Zn₂MgO₃ (P6₃mc), +1% (101̄0) biaxial strain
functional: rigid-ion Morse (force field)
volume per atom: 11.9 Å³/atom